Calculated properties

hydroxylated m-ZrO₂(1̄11) slab with 4.5 bridge-bonded OH per nm² of surface, N atom (in C9H24N3Zr; bonded to 2 C and Zr) of the adsorbed product of the step O-H* + Zr(NEtMe)4 → O-Zr(NEtMe)3* + HNEtMe, adsorbed at an areal density of 0.75/nm²
functional: r²SCAN ΔSCF on r²SCAN+rVV10 geometries
remark: not checked against measurements; the product may have lower forms
ΔBE(N 1s) vs. N bonded to 2 C and Zr in Zr(NEtMe)4(g): -0.58 eV
initial-state part of the N 1s shift (relative to N bonded to 2 C and Zr in gaseous Zr(NEtMe)4): 0.26 eV
final-state (screening) part of the N 1s shift (relative to N bonded to 2 C and Zr in gaseous Zr(NEtMe)4): -0.84 eV

SiO₂ on the Si₃N₄ substrate in model 2, N atom (bonded to 3 Si at 1.69 to 1.97 Å; 2.0 Å from the defect's centre; 0.6 Å into the amorphous Si3N4 from the interface) at a Si dangling bond (backed by three N) (charge -1; 2.5 Å into the amorphous Si3N4 from the interface) in a stack
functional: HSE06 ΔSCF
remark: atoms' shifts narrowly missed their lab check; one small model of the interface
N 1s binding energy shift relative to the average inside the defect-free amorphous Si₃N₄: -1.21 eV